Calculated properties

According to r²SCAN, Al-substituting Cl at the [001] symmetric tilt Σ5 (210) grain boundary in CsCl-type NiAl (on an Al site at a distance of 1.9 Å from the grain boundary plane, 1 solute atom per 0.73 nm² of boundary) (remark: not checked against measurements) has a segregation energy from a substitutional site in bulk NiAl (negative if bound) of -1.13 eV.
According to r²SCAN, Cl substituting for Al at the coincidence interface of NiAl(110) with O-terminated α-quartz SiO2(0001) (substituting for Al 0.3 Å from the interface plane, one solute atom per 1.74 nm², matched at 15:8 surface cells, rotated by 30°, SiO2 strained by 2.9% and 0.8%) (remark: not checked against measurements; an idealized interface, with no sites tried inside the SiO2; the partner has distorted; a lower, rearranged form isn't counted; the solute relaxes over 1 Å off that site) has a segregation energy from a substitutional site in bulk NiAl (negative if bound) of -3.87 eV.